First-principles data

monoclinic hafnium(IV) oxide (P2₁/c, no. 14), Moᵢ, spin magnetic moments of 2 and 1 μB in charge states +4 and +3, respectively
functional: DD-r2SCAN
remark: the spin is unsure; an unsure charge correction; the host also self-traps holes; such values missed their lab check
emission FWHM at 0 K for hole capture in charge state +3: 0.49 eV